First-principles data

HSE06 hybrid DFT gives CaSi₂O₅ [P2₁/c, no. 14] a calculated band gap of 6.8 eV.
HSE06 hybrid DFT predicts that PaAgO₃ [Pnma, no. 62] has a calculated band gap of 3.6 eV.